DFT results

compound; space group; system; method; remark; substitution energy [eV]
Nb₃Te₄; P6₃/m, No. 176; substitutional lead on the niobium site, 1 in every 12 substituted; r2SCAN+rVV10+SOC; doubtful: it includes the strain energy of another functional's geometry; 2.61
ordered Mg₀.₂Zn₀.₈; C2/m, No. 12; substitutional indium on the zinc site (site 1 of 2), 1 in every 24 substituted; PBEsol; doubtful; 0.16
L12 Pd3Sn; Pm-3m; Mn substituting for Pd, 1 in 24; r2SCAN+rVV10; doubtful; 0.02
As₃Nb₄P₃Ta₂; Cm, No. 8; substitutional tungsten on the niobium site (site 1 of 4), 1 in every 12 substituted; r2SCAN; -; 1.44